Calculated properties

An O atom (in Cl2MoO; bonded to Mo) of the adsorbed product of the step O-H* + O-MoOCl3* → (O)2MoOCl2* + HCl (earlier: MoOCl4 binds at O-H and loses Cl as HCl) on a-SiO₂ (4.1 OH/nm²) (adsorbate coverage of 0.69 per nm²) was studied in r2SCAN on r2SCAN+rVV10 geometries (remark: one small patch, and a learned potential made the glass; the surface is metastable, as it has a lower form; the product may have lower forms), where its Bader charge of O (ground state) equals -0.69 e, its Bader charge of O (with the core hole, counting its charge) equals -0.45 e and its adsorbate's gain of Bader electrons with the core hole (which overstates the charge transfer) equals 0.38.